DFT-r2SCAN gives Ga8As7N [F-43m] a ρ of 5.39 g/cm³, an energy relative to the most stable decomposition products of 135 meV/atom, a crystal binding energy relative to isolated atoms of 3.32 eV per atom and a density of states at the Fermi energy of 0.06 per eV per atom.
DFT-r2SCAN gives YNiP2 [I-4m2] a ρ of 5.25 g/cm³, an energy relative to the most stable decomposition products of 34 meV/atom, a crystal binding energy relative to isolated atoms of 5.04 eV per atom and a density of states at the Fermi energy of 0.31 per eV per atom.
DFT-r2SCAN predicts that Pr3Rh2Sn2 [Pbcm] has a ρ of 8.17 g/cm³, an energy relative to the most stable decomposition products of -5 meV/atom and a density of states at the Fermi energy of 0.67 per eV per atom.
DFT-r2SCAN gives Th3NiSi2 [Pnma] a ρ of 9.58 g/cm³, an energy relative to the most stable decomposition products of 22 meV/atom, a crystal binding energy relative to isolated atoms of 5.98 eV per atom and a density of states at the Fermi energy of 0.69 per eV per atom.
r²SCAN+U predicts that YMnFeO5 [Pbam] has a ρ of 5.25 g/cm³ and an energy relative to the most stable decomposition products of -16 meV/atom.
r²SCAN+rVV10 predicts that K2ZnTe2 [P-4m2] has a ρ of 4.07 g/cm³, an energy relative to the most stable decomposition products of 101 meV/atom and a crystal binding energy relative to isolated atoms of 2.64 eV per atom.
DFT-r2SCAN predicts that Sc3TiN4 [Cmmm] has a ρ of 4.59 g/cm³, an energy relative to the most stable decomposition products of 3 meV/atom, a crystal binding energy relative to isolated atoms of 6.61 eV per atom and a density of states at the Fermi energy of 0.18 per eV per atom.
DFT-r2SCAN gives anti-Ruddlesden–Popper Ba4As2O [I4/mmm] a ρ of 5.14 g/cm³, an energy relative to the most stable decomposition products of -18 meV/atom and a crystal binding energy relative to isolated atoms of 4.16 eV per atom.
r²SCAN+rVV10 gives LaTh3N4 [Cmmm] a ρ of 10.62 g/cm³, an energy relative to the most stable decomposition products of 6 meV/atom, a crystal binding energy relative to isolated atoms of 7.09 eV per atom and a density of states at the Fermi energy of 0.37 per eV per atom.
DFT-r2SCAN predicts that CePd2Al2 [P4/nmm] has a ρ of 7.01 g/cm³, an energy relative to the most stable decomposition products of 7 meV/atom, a crystal binding energy relative to isolated atoms of 4.73 eV per atom and a density of states at the Fermi energy of 0.73 per eV per atom.
rev-vdW-DF2 predicts that Bi2GeTe4 [R-3m] has a ρ of 7.30 g/cm³ and an energy relative to the most stable decomposition products of 4 meV/atom. Experiment gives Bi2GeTe4 (R-3m) a density of 7.54 g/cm³ (hexagonal).
DFT-r2SCAN gives Heusler Co2HfGa a ρ of 11.14 g/cm³, an energy relative to the most stable decomposition products of -72 meV/atom, a crystal binding energy relative to isolated atoms of 5.12 eV per atom and a density of states at the Fermi energy of 0.24 per eV per atom.
DFT-r2SCAN gives Sr3Ga2O6 [I4/mmm] a ρ of 5.53 g/cm³, an energy relative to the most stable decomposition products of 16 meV/atom and a crystal binding energy relative to isolated atoms of 5.20 eV per atom.
DFT-r2SCAN gives Mg2AlCr3S8 [R-3m] a ρ of 3.08 g/cm³, an energy relative to the most stable decomposition products of 1 meV/atom and a crystal binding energy relative to isolated atoms of 4.22 eV per atom.
DFT-r2SCAN predicts that HgWO4 [C2/c] has a ρ of 9.07 g/cm³, an energy relative to the most stable decomposition products of -29 meV/atom and a crystal binding energy relative to isolated atoms of 5.00 eV per atom. Experimentally, it has a density of 9.212 g/cm³ (monoclinic).
DFT-PBEsol predicts that Cr3Si [Pm-3n] has a ρ of 6.87 g/cm³, an energy relative to the most stable decomposition products of -155 meV/atom and a density of states at the Fermi energy of 0.65 per eV per atom. Experimentally, Cr3Si (Pm-3n) has a density of 6430 kg/m³ (A15).
r²SCAN+rVV10 gives SrSi6N8 [Imm2] a ρ of 3.49 g/cm³, an energy relative to the most stable decomposition products of -2 meV/atom and a crystal binding energy relative to isolated atoms of 5.97 eV per atom.
DFT-r2SCAN gives Ta6AlSb [Pm-3] a ρ of 14.31 g/cm³, an energy relative to the most stable decomposition products of 47 meV/atom, a crystal binding energy relative to isolated atoms of 6.89 eV per atom and a density of states at the Fermi energy of 1.33 per eV per atom.
r²SCAN+rVV10 predicts that KNa4Cl5 [R-3m] has a ρ of 2.21 g/cm³, an energy relative to the most stable decomposition products of 11 meV/atom and a crystal binding energy relative to isolated atoms of 3.37 eV per atom.
DFT-r2SCAN gives HfIrZn [Pnma] a ρ of 14.38 g/cm³, an energy relative to the most stable decomposition products of 99 meV/atom, a crystal binding energy relative to isolated atoms of 5.71 eV per atom and a density of states at the Fermi energy of 0.35 per eV per atom.
DFT-r2SCAN gives Sm4O4Se3 [Amm2] a ρ of 7.09 g/cm³ and an energy relative to the most stable decomposition products of -12 meV/atom. In the lab, Sm4O4Se3 (phase not stated) shows a density of 7.08 g/cm³ (directly measured density).
DFT-r2SCAN predicts that VRu3 [P63/mmc] has a ρ of 10.94 g/cm³, an energy relative to the most stable decomposition products of 73 meV/atom, a crystal binding energy relative to isolated atoms of 6.00 eV per atom and a density of states at the Fermi energy of 1.25 per eV per atom.
DFT-r2SCAN gives K2PbF4 [P2_1/c] a ρ of 4.38 g/cm³, an energy relative to the most stable decomposition products of 28 meV/atom and a crystal binding energy relative to isolated atoms of 3.89 eV per atom.
LAK gives Cs2SiP2 [Ibam] a ρ of 3.51 g/cm³ and an energy relative to the most stable decomposition products of -117 meV/atom.
DFT-r2SCAN gives Ba2ZnN2 [I4/mmm] a ρ of 5.43 g/cm³, an energy relative to the most stable decomposition products of -51 meV/atom and a crystal binding energy relative to isolated atoms of 3.63 eV per atom.
DFT-r2SCAN predicts that Rb2Sr3I8 [C2/m] has a ρ of 3.50 g/cm³, an energy relative to the most stable decomposition products of 15 meV/atom and a crystal binding energy relative to isolated atoms of 3.19 eV per atom.
r²SCAN+rVV10 gives double perovskite Cs2NaYCl6 a ρ of 3.26 g/cm³, an energy relative to the most stable decomposition products of -30 meV/atom and a crystal binding energy relative to isolated atoms of 4.03 eV per atom.
r²SCAN+U predicts that Na3Mg(CO3)(PO4) [P21/m] has a ρ of 2.77 g/cm³. In the lab, it shows a density of 2.72 g/cm³ (bradleyite, 293 K).
DFT-r2SCAN predicts that K2SrTa2O7 [I4/mmm] has a ρ of 6.16 g/cm³, an energy relative to the most stable decomposition products of -44 meV/atom and a crystal binding energy relative to isolated atoms of 6.28 eV per atom.
DFT-r2SCAN predicts that Nb3P [I-4] has a ρ of 7.80 g/cm³, an energy relative to the most stable decomposition products of 28 meV/atom, a crystal binding energy relative to isolated atoms of 6.37 eV per atom and a density of states at the Fermi energy of 0.65 per eV per atom. Experimentally, Nb3P (P42/n) has a density of 7.875 g/cm³ (X-ray).
DFT-r2SCAN gives Sr2Fe2Ge2N [C2/m] a ρ of 5.41 g/cm³, an energy relative to the most stable decomposition products of -8 meV/atom, a crystal binding energy relative to isolated atoms of 4.18 eV per atom and a density of states at the Fermi energy of 0.26 per eV per atom.
DFT-r2SCAN predicts that Sc3GaO6 [R-3] has a ρ of 4.39 g/cm³, an energy relative to the most stable decomposition products of 11 meV/atom and a crystal binding energy relative to isolated atoms of 6.60 eV per atom.